First-principles data

## β-Si3N4(0001) with 6.0 NH2 and 6.0 NH per nm², reaction Ga-N-H* + Ti(NMe2)4 → Ga-N-Ti(NMe2)3* + HNMe2 (next cycle's ligand exchange; following N-H* + GaMe3 → N-GaMe2* + CH4 and then N-GaMe2* + NH3 → N-GaMe(NH2)* + CH4 and then N-GaMe(NH2)* + NH3 → N-Ga(NH2)2* + CH4; the grafted Ga is bonded to one N and one NH2 of the surface), 1.50 nm² cell
HSE06-D3(BJ)//r2SCAN+rVV10 results
slab LUMO energy relative to vacuum after the reaction step (any gaseous product removed): -1.26 eV

## zinc-blende ZnSe (F-43m), B on Se's site, charge -1, 2 unpaired electrons
PBEsol (partly with r2SCAN force constants) + T-matrix results
remark: not checked against measurements; the defect's scattering is probably a little low; a charged defect's resonance can depend on the cell's size; leaves out scattering by the defect's spin or reorientation; from a small supercell, whose images affect the defect strongly
lowest frequency of resonant phonon scattering, identified from phase shifts, sharp or broad: 2.8 THz

## Ga3AlP4 (P-43m), Sr on Al's site, an ordered alloy
DD-RSH-CAM results
remark: this method missed its lab check
most positive stable charge state: 1 e
lowest stable charge state: -1 e

## Ru(chd)(CO)3 adsorbed on Ru(10-15) precovered with 5.9 CO per nm², 1.69 nm² cell, chd: 1,3-cyclohexadiene
r2SCAN+rVV10//rev-vdW-DF2 results
remark: the same calculation in rev-vdW-DF2 missed its lab check on clean surfaces; an adsorbed state may be short-lived; it may split as it lands; it binds differently on the clean surface
change in adsorbate binding energy from the clean surface (positive = weakened, negative = strengthened): 0.65 eV

## rutile SnO$_2$(110) hydroxylated to 4.7 terminal OH and 4.7 bridging OH per nm², Zn atom (bonded to 5 O and Sn of the surface) of the adsorbed product of the step O-H* + O-ZnEt* → (O)2Zn* + C2H6 (earlier: ZnEt2 binds at O-H and loses Et as C2H6), 0.78 nm⁻² coverage
r2SCAN on r2SCAN+rVV10 geometries results
remark: the product may have lower forms
Bader charge on Zn in the ground state: 1.36 e
atoms-in-molecules (AIM) charge on Zn with the core vacancy present and its charge counted: 1.93 e
gain in QTAIM electron population of the adsorbate due to the core hole (exaggerates the charge transfer): 0.43

## 4H-silicon carbide, Cl–Sc complex (Cl$_{C}$–Sc$_{Si}$), 4H polytype, charge -1, spin 1/2, on the hexagonal site of C and the quasi-cubic site of Si, about C1 symmetry, nucleus: C with 4 Si at 1.83 to 1.90 Å, 1.83 Å from the atom with the most spin
hybrid DFT (HSE06) results
¹³C isotropic hyperfine parameter a$_{iso}$: 29.4 MHz
axial component b of the carbon-13 hyperfine tensor (A∥ = a + 2b): 1.84 MHz
integrated spin magnetization in the atom's Voronoi volume: 0.030 electrons
spin-up minus spin-down s occupation in the atom's PAW sphere: 0.004 electrons
p-projected spin magnetization within the atom's PAW sphere: 0.004 electrons

## gaseous OMCTS, name: octamethylcyclotetrasiloxane
binary-encounter-Bethe (BEB) theory on G0W0 levels//ωB97X-D3(BJ) results
remark: this method missed its lab check
maximum total electron ionization cross section σ$_{max}$: 43.5 Å²

## hydroxylated β-Ga2O3(010), with 5.8 terminal OH and 5.8 bridging OH per nm², F atom (bonded to Mo, and to Ga of the surface; one of 3 alike) of intact adsorbed MoF6, coverage 0.73 per nm²
r2SCAN on r2SCAN+rVV10 geometries results
remark: at best metastable, as a reacted form is lower; a bond of the surface opens
Bader charge on F in the ground state: -0.68 e
atoms-in-molecules (AIM) charge on F with the core vacancy present and its charge counted: -0.01 e
gain in QTAIM electron population of the adsorbate due to the core hole (exaggerates the charge transfer): 0.27
spread of the F 1s initial-state shifts across like atoms (highest minus lowest): 0.65 eV